trigonal V₂N (P-31m), fluorine trapped by the vanadium vacancy, F adjacent to 3 V and 1 N; r2SCAN; energy quantum of the softest of the three localised fluorine vibrations with the host held fixed: 28 meV; energy quantum of the second-highest of the three localised fluorine vibrations with the host held fixed: 33 meV; ħω_max of the three F modes (fixed host): 58 meV
cubic RuTi (Pm-3m), fluorine trapped by the ruthenium vacancy, F adjacent to 1 Ru and 4 Ti; r2SCAN; energy quantum of the softest of the three localised fluorine vibrations with the host held fixed: 33 meV; energy quantum of the second-highest of the three localised fluorine vibrations with the host held fixed: 33 meV; ħω_max of the three F modes (fixed host): 48 meV